compound  system  method  remark  zero-field OOP polarization of the mid-film geometry (layered-hexagonal ref.) [μC/cm²]  electric flux density at the center of the film [μC/cm²]  out-of-plane lattice strain in the center of the film relative to bulk under the same in-plane strain [%]
wurtzite-type Al₀.₆₇Sc₀.₃₃N(0001) capacitor with Ti-terminated TiN(111) electrodes at zero bias  8 cation planes thick, ordered alloy with zigzag chains of the rarer cation, rock-salt TiN strained to fit the film, abrupt single-domain model, with Al in place of all the outermost cations at its top interface, polarized toward the top interface  r2SCAN+rVV10  not checked against measurements; the electrode is strained by up to 5.6%  111.1  114.3  0.8